Cu2HgSnTe3S (space group Cm), neutral Cu vacancy / r²SCAN+rVV10 / ΔM_tot per vacancy: 0.00 Bohr magnetons